First-principles data

Cl4Cs2O2Os (C2/m)
functional: HSE06
remark: without LO-TO splitting
highest zone-center phonon frequency: 993 cm⁻¹

LaLiRhSb (F-43m)
functional: optB88-vdW
remark: without LO-TO splitting
highest zone-center phonon frequency: 292 cm⁻¹

Hf2Se (P63/mmc)
functional: PBEsol
remark: without LO-TO splitting
highest zone-center phonon frequency: 217 cm⁻¹

LuP2Ti2Zr (I4mm), -0.75% biaxial strain in the (001) plane
functional: PBEsol
remark: without LO-TO splitting
highest zone-center phonon frequency: 362 cm⁻¹

GaLi2O4Sc (I-4), on the lattice of Li2GaAlO4
functional: r2SCAN
remark: without LO-TO splitting
highest zone-center phonon frequency: 712 cm⁻¹

HgZn5Te6 (P3m1)
functional: PET-MAD-S 1.6+D3(BJ) (machine-learned potential)
remark: without LO-TO splitting
highest zone-center phonon frequency: 206 cm⁻¹

hcp Co (P6_3/mmc), +2% uniaxial strain along [1-100], other dimensions held
functional: PBEsol
remark: without LO-TO splitting
highest zone-center phonon frequency: 256 cm⁻¹

AlAs3Ga7N5 (P3m1), -4.5% biaxial strain in the (0001) plane
functional: r2SCAN
remark: without LO-TO splitting
highest zone-center phonon frequency: 646 cm⁻¹